Calculated properties

rev-vdW-DF2//r²SCAN+rVV10 gives H2O2 adsorbed on bare wurtzite ZnO(10-10) (coverage 0.75 per nm², intact) an adsorption energy (negative if bound) of -1.44 eV.
r²SCAN-D4//ωB97X-D3(BJ) predicts that the metathesis reaction Ru(CH3)F4 + Al(CH3)3 → Ru(CH3)2F3 + Al(CH3)2F in the gas phase (remark: not checked against measurements) has a heat of reaction ΔH at 298 K of -128.6 kJ/mol.
ωB97M-V//ωB97X-D3(BJ) predicts that the gas-phase dissociative ionization e⁻ + AsH(NMe2) → AsH + NMe2⁺ (rearranged) + 2 e⁻ (remark: not checked against measurements) has a thermochemical reaction threshold ΔE(0 K) of 8.10 eV.
rev-vdW-DF2 predicts that the band of the bend of OH bonded to two Hf (the 3rd highest in wavenumber of 5 such; one mode per cell) at the reacting site before the step O-HfCl3* + H2O → O-HfCl2(OH)* + HCl (earlier: HfCl4 binds at O-H and loses Cl as HCl) on a-HfO2 surface at a coverage of 6.7 OH/nm² (slab model with a cell area of 1.2 nm²) (remark: not checked against measurements; one small patch, and a learned potential made the glass) has an infrared intensity I⊥ (per cell, field perpendicular to the surface plane) of 46 km/mol.
r²SCAN+rVV10 gives one Re atom on suspended single-layer 1H-MoSe2 with two vertically aligned Se vacancies, one per face (at the saddle point for penetration through the sheet) a perpendicular distance from the mid-plane of the sheet of 0.11 Å, an atoms-in-molecules (AIM) charge on Re of -0.25 e, a Hirshfeld magnetic moment of Re of 0.40 Bohr magnetons, a net spin magnetization of 1 Bohr magnetons, a minimum Re–Mo separation of 2.24 Å and a minimum Re–Se separation of 2.84 Å.
r²SCAN on r²SCAN+rVV10 geometries predicts that a substrate-free film of 7 cation layers cut parallel to (0001) from a wurtzite-type AlN crystal (P63mc) (2×2 cell, 3 OH⁻ on the positive face and 3 H⁺ on the negative face, 1 Ga substituting Al per 33 Å² cell, dopants in the middle layers) (remark: not checked against measurements) has a solution energy (taking up wurtzite GaN and giving off wurtzite AlN) of 0.030 eV per Ga.
a mean-field microkinetic model on optB88-vdW//rev-vdW-DF2 (worse than guessing on published processes) gives rhodium thermal ALD on the Rh(111) surface by alternating Rh(acac)(CO)2 and CH3OH pulses (doses: 10 Pa for 2 s then 100 Pa for 10 s, with 5 s purges, acac: acetylacetonate) (remark: this model missed its lab check; the model has no sink for the precursor's carbon, so any that stays limits growth; saturation is unsure, as dense layers rebuild the surface; unlimited, CVD-like growth from an endless supply of gas, with solid C favoured) a net GPC (Rh, 200 °C) of 0.30 atoms/nm².
r²SCAN molecular dynamics predicts that one impact of a neutral 35 eV Ar atom on rearranged amorphous Al2O3 with F (incident along the surface normal, impact point 0.1 Å from the centre of the widest gap among the topmost atoms, path 0.39 Å from Al at 1.4 Å below the top and 1.55 Å from O at 0.9 Å below the top, substrate at 0 K) (remark: not checked against measurements; one trajectory, not a mean; a learned potential made the glass) has a kinetic energy of the reflected argon atom of 2.15 eV, a final-to-initial energy ratio of scattered Ar of 6.1 %, an angle of reflection θr of Ar relative to the normal of 36 ° and a θ_scat of reflected Ar (measured from the incident direction) of 144 °.
RPBE on r²SCAN geometries predicts that Bi migration by the vacancy mechanism in HfN (space group Fm-3m) (on Hf's site, paired with a vacancy of Hf) (remark: the same calculation in r2SCAN missed its lab check) has an activation energy of diffusion at a fixed vacancy concentration of 3.86 eV.
DFT-r2SCAN gives a Zn atom (bonded to 4 O; 2.87 Å from the defect) at interstitial H (charge +1; as a hydroxyl; nearest metals Ga at 2.2 Å, Ga at 2.4 Å, Zn at 2.5 Å, Zn at 2.7 Å and Zn at 2.9 Å) in a-GaZnO (Ga:Zn = 1:2) (remark: not checked against measurements; a learned potential made the glass; without the cell's charged background, about 0.2 eV higher per unit of positive charge; with the core hole its sign may differ) an initial-state chemical shift of the Zn 1s binding energy from its mean in the defect-free film of 0.21 eV and a Zn 1s binding energy shift without final-state effects, relative to the same atom in the absence of the defect of 0.23 eV.
HSE06-D3(BJ)//r²SCAN+rVV10 gives the etch step (*CH2)SiF3 + HF(g) + H2O(g) → *CH3 + H2O(g) + SiF4(g) (HF breaking the last Si-C back bond, with H2O as the proton's relay) on OH-terminated SiO2(101) (α-cristobalite, single silanols, 4.9 OH nm⁻²) (lateral cell size: 1.63 nm²) (remark: not checked against measurements) a total adsorption energy of the two co-adsorbed reactants (negative for exothermic adsorption) of -1.39 eV, a ΔE (separated reactants → separated products) of -0.93 eV, a reaction energy from separated reactants to adsorbed products of -1.61 eV and an E_des (both gaseous products together) of 0.68 eV.
r²SCAN+rVV10 predicts that a top Sn atom (originally bonded to 5 O and 1 F) carrying 4 CF3COO (the surface has 4 F fewer) on fluorinated (110) face of rutile-phase SnO2 carrying 9.3 fluorine atoms per square nanometer (in-plane supercell area: 1.29 nm2) (remark: a state may be metastable; sensitive to the slab's thickness) has a Bader charge q of the tin atom of 2.65 e, a Q_Bader(ligands, total) of -2.67 e, a distance the Sn atom is displaced outwards of 2.98 Å, a shortest bond length between the Sn atom and the surface of 1.94 Å and a number of unbroken bonds between the Sn atom and the surface of 1.
r²SCAN+rVV10 gives the etch step (*Ge)(*GeF)(*Si)SiF + H(g) → (*Ge)(*GeF)SiHF + *Si• (H• breaking the Si-Si back bond) on Si0.5Ge0.5(100)(2×1) with two F per dimer (one on each atom) (at a site with one Si that starts bonded to F at 1.59, Si at 2.35, Ge at 2.39 and Ge at 2.47 Å, whose 2.35 Å bond breaks, 1.22 nm² cell) (remark: this method missed its lab check on barriers; for an etchant aimed at that atom, though a free one may go elsewhere; no saddle was found; one random arrangement of the alloy; semilocal DFT tends to lower or remove radicals' barriers) an energy barrier measured from the path's initial state of 0.00 eV.
r²SCAN+rVV10 gives a free-standing (111) film of 5 cation layers cut from polar orthorhombic (Pca21) ZrO2 (polar axis c, with 4 × (O added as a peroxide) on each face per 46 Å² cell) (remark: not checked against measurements) a vacuum level step across the film (positive-polarization side minus negative-polarization side) of -1.09 eV and a change in ionization potential relative to the bare film (from the bulk VBM, averaged over both surfaces) of 0.60 eV.
r²SCAN+rVV10 predicts that the reaction Si-H* + InMe3 → Si-InMe2* + CH4 (ligand exchange on a hydrogen-ended surface) on Si(110) slab whose topmost Si atoms each carry one H (computational cell spanning 1.25 nm^2) has a Δμ⊥ per cell (TS minus unreacted surface, positive toward vacuum) of 0.36 e Å, a q_Hirshfeld(reacting Si) at the TS of -0.02 e, a q_Hirshfeld(reacting H) at the TS of -0.01 e, a q_Hirshfeld(reacting In) at the TS of 0.50 e, a q_Hirshfeld(reacting C) at the TS of -0.21 e and an outward dipole moment change Δμ per cell after the reaction step, relative to the surface before it, excluding any gas-phase product of 0.09 e Å.
r²SCAN ΔSCF on r²SCAN+rVV10 geometries gives a C atom (in C5H4F3O2, which has no bond to the surface; bonded to 3 H and C) of reacted trifluoroacetylacetone (enol) (split into C5H4F3O2 (with no bond to the surface) and H (on N)) on β-Si3N4(0001) surface with 6.0 NH2 and 6.0 NH groups per nm² (surface coverage 0.67 nm⁻²) (remark: not checked against measurements; other products may be lower) a core-level C 1s binding-energy shift (relative to C bonded to 3 H and C in gaseous Htfac) of -2.62 eV, an initial-state part of the C 1s shift (relative to C bonded to 3 H and C in gaseous Htfac) of -1.70 eV and a final-state (screening) part of the C 1s shift (relative to C bonded to 3 H and C in gaseous Htfac) of -0.92 eV.
HSE06 + one-dimensional multiphonon theory predicts that Au on Mg's site in MgO (space group Fm-3m) (net spin 2 μB at charge +1 and 1 μB at charge 0) (remark: the spin is unsure; the carrier changes its orbital on the way; from an extrapolated curve; other routes probably dominate; such values missed their lab check badly, and real capture can be far faster) has a direct non-radiative multiphonon capture cross-section for electrons at room temperature, defect initially in charge state +1 of 1.9e-23 cm², a direct non-radiative multiphonon capture cross-section for electrons at 150 K, defect initially in charge state +1 of 5.9e-24 cm², a direct non-radiative multiphonon capture cross-section for electrons at 450 K, defect initially in charge state +1 of 1.9e-22 cm², an electron capture coefficient Cn at room temperature by direct multiphonon capture, initial charge state +1 of 3.7e-16 cm³/s and a local Arrhenius activation energy of the electron-capture cross-section σn at about 300 K, trap charge +1 before capture of 0.11 eV.
PBE0-D3(BJ)//ωB97X-D3(BJ) predicts that the gas-phase dissociative ionization e⁻ + SnMe(NMe2) → SnMe + NMe2⁺ (rearranged) + 2 e⁻ (remark: not checked against measurements) has a thermochemical reaction threshold ΔE(0 K) of 8.50 eV.
RPBE//rev-vdW-DF2 gives the cleavage of Al(CH3)2Cl* into Al(CH3)2* and Cl* on the (110) face of Al/Ni-terminated NiAl predosed with 3.0 Me-amd per square nanometre (1.64 nm² cell, Me-amd: N,N'-dimethylacetamidinate) a transition-state energy referenced to the vapor-phase reactant of 3.34 eV.
DFT-PBEsol predicts that a single Ag adatom on 1.5%-biaxially-tensile-strained monolayer MoS2 (remark: the same calculation in r2SCAN+rVV10 missed its lab check on metal adatoms) has an adatom adsorption energy, E_ads = E(slab+atom) − E(slab) − E(atom) of -0.844 eV.
DFT-HSE06 gives Ru substituting for Ti in rutile TiO2 (total magnetic moment 3 μB for q = +1 and 2 μB for q = 0, metastable configuration at q = +1) (remark: depends on the cell's size; the host also self-traps holes; such barriers missed their lab check, and real ones can be far lower) a classical thermal barrier for hole capture from the 1D configuration-coordinate model, starting charge state 0 of 0.17 eV and a Marcus hole-capture barrier, q = 0 of 0.16 eV.
DFT-HSE06 predicts that a N–Si defect pair (N_O–Si_Hf) in HfZrO4 (space group No. 7) (polar orthorhombic phase, Hf and Zr in alternate (001) planes, charge +2, spin 1/2, on the O site with 2 Hf and 2 Zr at a mean 2.19 Å, about C1 symmetry, nucleus: Zr with 6 O at 2.00 to 2.17 Å and 1 N at 2.39 Å, 2.39 Å from the atom with the most spin) (remark: the isotropic part is numerically unsure by about 3 MHz; the isotropic part lacks core polarization) has a zirconium-91 principal hyperfine coupling (smallest in magnitude) of 4.37 MHz, an intermediate-magnitude principal value of the ⁹¹Zr hyperfine tensor of 4.61 MHz and a largest-magnitude principal value of the ⁹¹Zr hyperfine tensor of 5.41 MHz.
DD-PBE0 on HSE06 geometries predicts that a Sn–vacancy defect pair (Sn_Ga–V_N) in α-GaN (charge +1, spin 1/2, about C1 symmetry, nucleus: Sn with 3 N at 2.10 to 2.13 Å, part of the defect, 3.04 Å from the atom with the most spin) has an atomic spin population (Voronoi partitioning) of 0.124 electrons.
DFT-r2SCAN gives Na substituting for Ba in rhombohedral BaTiO3 a Bader charge of the Na atom in charge state +1 of 0.90 e and a Bader charge of the Na atom in charge state -1 of 0.90 e.
DFT-r2SCAN predicts that a vacancy–H defect pair (V_W–H_i) in 2H-WS2 (space group No. 194) (2H polytype, at the measured lattice, charge -2, Cs symmetry, local vibrational mode: the highest of 3, mainly a stretch of S-H) has a 1D anharmonic fundamental frequency along this mode of 2440 1/cm, a ν_anh(0→2) of 4754 1/cm, an anharmonic fundamental ν01 after H → D isotopic substitution of 1776 1/cm, a hydrogen-to-deuterium ratio of anharmonic vibrational wavenumbers of 1.374 and a relative anharmonic correction to the harmonic frequency of -4.9 %.
DFT-r2SCAN predicts that the 78 O atoms in a-GaZnO (Ga:Zn = 1:5) (defect-free quenched configuration #7) (remark: such values missed their lab check; a learned potential made the glass) has a mean absolute ¹⁷O NQCC (C_Q) over all O nuclei of 3.06 MHz, a ⟨abs(C_Q)⟩ of ¹⁷O over the 23 sites with 3 metal–O bonds each of 4.31 MHz, a ⟨abs(C_Q)⟩ of ¹⁷O over the 52 sites with 4 metal–O bonds each of 2.53 MHz and a ⟨abs(C_Q)⟩ of ¹⁷O over the 3 sites with 5 metal–O bonds each of 2.62 MHz.
HSE06 on r²SCAN geometries gives an H atom (of a hydroxyl; nearest O at 0.993 and 1.56 Å; its O has Zn at 1.91 Å (which has 4 O), Zn at 2.01 Å (4 O), Zn at 2.09 Å (5 O)) at interstitial H (charge +1; as a hydroxyl; nearest metals Ga at 2.3 Å, Zn at 2.4 Å, Zn at 2.4 Å, Ga at 2.7 Å and Zn at 2.7 Å) in non-crystalline In–Ga–Zn oxide with [In]:[Ga]:[Zn] = 1:3:2 (remark: such values missed their lab check, which had only other elements; a learned potential made the glass) a ²H C_Q of 0.197 MHz and an asymmetry parameter η of the electric field gradient tensor of 0.08.
RPBE ΔSCF on r²SCAN+rVV10 geometries gives a Ta atom (bonded to 5 N) of intact adsorbed Ta(NMe2)5 on bare Pnma-NiSi(010) (shortest cell edge along b) (surface coverage 0.44 nm⁻²) (remark: not checked against measurements; the thin slab distorts; the surface is metastable, as it has a lower form; at best metastable, as a reacted form is lower; less sure for a transition metal in a compound) a core-level Ta 4f7/2 binding-energy shift (relative to Ta bonded to 5 N in gaseous Ta(NMe2)5, after adding the adsorbate-free surface's work function) of 0.39 eV.
ωB97M-V/SMD//B3LYP-D4 predicts that the aqueous-phase scission of the Si–Si bond in SiH3-SiH3 (a molecular model of silicon) by HF (2 additional explicit water molecules, 1 M etchant, associative mechanism) (remark: this method missed its lab check) has a ΔG‡ at 25 °C (maximum rise in G from the reactants or any prior minimum) of 114.6 kJ/mol, a log10 of the reaction rate per bond in 1/s from the Eyring equation at 25 °C with 1 M etchant of -7.3 and a common logarithm of the per-bond second-order rate constant k2 in L mol⁻¹ s⁻¹ (Eyring theory, 25 °C, infinite dilution) of -7.3.
DFT-r2SCAN predicts that a Ga atom (bonded to 4 O; 3.95 Å from the defect) at an O vacancy with one H 2.4 Å away (charge -1; as H on metal; the missing O was bonded to 2 Ga and 1 Zn; the metals nearest to the vacant site are Zn at 1.4 Å, Ga at 1.4 Å, Ga at 2.0 Å, Zn at 3.4 Å and Zn at 3.7 Å) in amorphous InGaZnO4 (cooled at 3 K/ps) (remark: such values missed their lab check; a learned potential made the glass; it may ionize in a larger cell; metals trap two of the electrons, and in HSE06 such forms are almost never as stable as charge +1) has a C_Q(⁷¹Ga) of -8.9 MHz and an asymmetry parameter η of the electric field gradient tensor of 0.37.
DFT-r2SCAN predicts that a Cu–N defect pair (Cu_Ga–N_As) in zincblende GaAs (space group No. 216) (charge state -2) has an average Bader charge of 3 Ga atoms 2.5 Å from the defect center of 0.91 e, an average Bader charge of 3 As atoms 3.1 Å from the defect center of -0.60 e, an average Bader charge of 5 As atoms 4.0 Å from the defect center of -0.68 e, an average Bader charge of 5 Ga atoms 4.3 Å from the defect center of 0.64 e and an average Bader charge of 3 As atoms 4.7 Å from the defect center of -0.69 e.
rev-vdW-DF2//r²SCAN+rVV10 gives the reaction H2S(g) → S(surface) + H2(g) on initially clean Mo(211) after adsorption of 4.1 S atoms per nm² (in-plane supercell area: 0.97 nm2) (remark: r2SCAN+rVV10 missed its lab check; r2SCAN+rVV10's magnetism here may be an artefact) an integral reaction energy at this coverage, averaged from zero coverage of -2.87 eV.